According to r2SCAN+rVV10, NdPd3H4 in P-4n2 (remark: 4f moments left out) has a net magnetic moment μ of 0.00 Bohr magnetons per atom. According to r²SCAN, trigonal SnMo$_2$SrAs$_6$ in P-3m1, no. 164 has a volume per atom of 22.4 A^3/atom. According to r²SCAN, orthorhombic Ir$_5$Ta$_2$Si in Cmc2$_1$, no. 36 (without spin polarization) has a D$_{calc}$ of 18.54 g/cm^3, a cohesive energy of the solid of 7.58 eV atom⁻¹ and a density of states at the Fermi level of 0.434 per eV per atom. At the r²SCAN level, Ba3MoS6 in C2 shows a formation energy per atom of -1.69 eV atom⁻¹. At the the RPA on the volume (on r2SCAN's orbitals) level, andalusite-type Al$_2$GeO$_5$ shows a RPA equilibrium volume of 11.38 A^3/atom. At the r²SCAN level, hexagonal Ir$_6$Ge in P6$_3$/mmc, no. 194 shows a net magnetic moment μ of 0.00 Bohr magnetons per atom. According to r2SCAN+rVV10, tetragonal BaNaB$_{11}$C in P4mm, no. 99 has a D$_{calc}$ of 3.35 g/cm^3 and a cohesive energy of the solid of 6.07 eV atom⁻¹. At the r²SCAN level, Al2IrO5 in C2/c shows a volume per atom of 9.3 A^3/atom. At the r²SCAN level, trigonal Ru$_3$CrSi$_2$ in P-3m1, no. 164 shows a formation energy per atom of -0.57 eV atom⁻¹. At the r²SCAN level, tetragonal Be$_{12}$Cr$_2$Ta$_3$C$_{10}$ in P4/mmm, no. 123 shows a formation energy per atom of -0.25 eV atom⁻¹. According to HSE, trigonal GaCu$_5$O$_4$ in P-3m1, no. 164 has a computed direct gap E$_g$^dir of 1.41 eV and a D$_{calc}$ of 5.95 g/cm^3. According to r²SCAN, Sc3GaO4 in P3 has a net magnetic moment μ of 0.00 Bohr magnetons per atom. According to r2SCAN+rVV10, monoclinic Ir$_2$O$_5$ in C2/c, no. 15 has a volume per atom of 10.5 A^3/atom. At the r2SCAN+rVV10 level, monoclinic AlScPdTe$_5$ in C2/m, no. 12 shows a volume per atom of 28.9 A^3/atom. At the r²SCAN level, monoclinic MoLu$_2$O$_5$ in C2/m, no. 12 shows a computed direct gap E$_g$^dir of 0.40 eV. At the r2SCAN+U level, tetragonal Fe$_3$YSr$_2$O$_8$ in P4/mmm, no. 123 shows a maximum local magnetic moment of 3.83 μB, a volume magnetization μ$_{0M}$ of 0.00 T and a min(E$_{non}$-FM) − E$_{FM}$ of -279 meV per magnetic atom.